DFT results

compound & space group & theory & elastic Debye temperature [K] \\
\hline
Ga4AlAs5 & I-4 & PET-OMat-S (machine-learned potential) & 329.2 \\
ScYAl2O6 & P-3m1 & DFT (PBEsol) & 700.9 \\
Pt2GeSi & P4/mmm & DFT (PBE) & 145.4 \\
Ga6P2AsSb3 & Pmm2 & PET-OMAD-S (machine-learned potential) & 284.6 \\
GaAlN2 & P3m1 & DFT (PBEsol) & 727.8 \\
Mg2CdZn3O6 & Cm & DFT (PBEsol) & 386.9 \\
Al2AsSb & P-4m2 & DFT (PBE) & 325.9 \\
MoGeO4 & Cmmm & DFT-LDA & 679.6 \\
SiSn & I212121 & PET-OMat-S (machine-learned potential) & 300.1 \\
SnSi4C2Ge3 & Cm & SevenNet-l3i5 (machine-learned potential) & 348.3 \\
TiMo3 & R-3m & DFT (PBEsol) & 408.8 \\
chalcopyrite LiGaTe2 & I-42d & r2SCAN meta-GGA & 190.3 \\
PtZnGe2 & P-3m1 & DFT (PBE) & 214.6 \\
Ga3AlAs4 & P-4m2 & PET-MAD-S 1.6 (machine-learned potential) & 334.8 \\
HfMo2N3 & Cm & PET-MAD-S 1.6 (machine-learned potential) & 565.6 \\
Cd2ZnTe3 & Imm2 & DFT-LDA & 185.3 \\